| compound | space group | theory | result |
|---|---|---|---|
| Sc2Ti2O5Se2 | I4/mmm, tetragonal | r²SCAN | E_f -2.96 eV/atom |
| Sr2Lu2S5 | Cm, monoclinic | r2SCAN+rVV10 | total magnetic moment per atom 0.00 μB/atom |
| ThSnI6 | P-31c | r2SCAN+rVV10 | E_f -1.03 eV/atom |
| Sr4P3 | I-43d, cubic | r²SCAN | E_f -1.22 eV/atom |
| CaO2 | Pa-3, cubic | r²SCAN | total magnetic moment per atom 0.00 μB/atom |
| CrMoBr6 | P42/m, tetragonal | r2SCAN+U+rVV10 | cell volume per atom 29.6 Å^3/atom |
| Cs2AgRuCl6 | Fm-3m, cubic | r2SCAN+rVV10 | maximum local magnetic moment 0.75 μB; magnetization 0.00 T |
| Zr3Nb11C4 | P4mm, tetragonal | r²SCAN | cell volume per atom 15.8 Å^3/atom |